formula	space group	case	functional	remark	result	expt.
AlCo2Si2	P-3m1	point defect Mo_Al, substitution level 1/6	MACE-MPA-0 (machine-learned potential)	-	substitutional energy 2.36 eV	-
AlHg2AgSe4	I-42m	-	GGA-PBEsol	-	V/N 26.4 Å³/atom	-
Bi2CaSrO6	R3	-	HSE06 hybrid DFT	-	calculated E_gap 1.62 eV	-
Pt2ScSi2	P4/nmm	point defect Sn_Si (4-fold site), substitution level 1/16	HSE06 hybrid DFT	-	substitutional energy 1.10 eV	-
Ir3Y2LaMg3	Amm2	-	r2SCAN meta-GGA	-	V/N 21.1 Å³/atom	-
Ga4InBP6	P3m1	point defect Ge_P (site 5 of 6), substitution level 1/24	r2SCAN meta-GGA	-	substitutional energy 1.86 eV	-
AlSr3O4F	I4/mcm	-	HSE06 hybrid DFT	-	calculated widest band gap in the vicinity of the Fermi level 5.903 eV; calculated energy gap between occupied and unoccupied states 5.903 eV	-
AuPd2RhMg4	R-3m	neutral point defect V_Au, 32-atom supercell, referenced to the pure elements	r2SCAN meta-GGA	-	E_f 1.39 eV	-
Ga9Au2Cu10Mg3Ca6	C222	closely spaced dopants	GGA-PBEsol	-	DOS near EF (about ±0.4 eV) 0.461 states/eV per atom; pair interaction energy (negative = attractive) 0.010 eV	-
ZnGdAsO	P4/nmm	neutral point defect Zn_As, calculated in a cell of 32 atoms	r2SCAN meta-GGA	doubtful	total spin moment ms of the cell 56.11 μ_B; largest local spin magnetic moment μ_spin 6.918 μ_B	-
GaInO3	P61	-	HSEsol	-	calculated E_gap 3.50 eV	GaInO3 (β-Ga2O3 type, C2/m): band gap 3.3 eV (approximate)
Al2Fe3(010)	Fdd2	6.1 Å thick	HSE06 hybrid DFT	doubtful: it includes the strain energy of another functional's geometry	surface energy σ 1.90 J m-2	-
Ta2HfV2C5	R3m	point defect N_C (next to 3 Hf and 3 Ta), substitution level 1/20	GGA-PBEsol	-	substitutional energy -1.48 eV	-
Chevrel phase Mo6PuSe8	R-3	-	r2SCAN meta-GGA	-	DOS near EF (about ±0.4 eV) 0.437 states/eV per atom; near-EF spin polarization 31.17 %; largest local spin magnetic moment μ_spin 5.079 μ_B	-
MoW2Nb2Ta(010)	Amm2	6.8 Å thick	HSE06 hybrid DFT	-	DOS near EF (about ±0.2 eV) 0.765 states/eV per atom	-
Ni2Zr2P3	P-1	-	BEEF-vdW	-	DOS near EF (about ±0.4 eV) 0.457 states/eV per atom	-